* scandium iron aluminum oxide ScFeAl2O6 (P-3m1): rSCAN (remark: not the ground state; doubtful: it includes the strain energy of another functional's geometry) formation energy per atom -3.04 eV per atom
* ScGaN2 (R3m): PET-OMat-S+D3(BJ) (machine-learned potential) formation energy per atom -1.11 eV per atom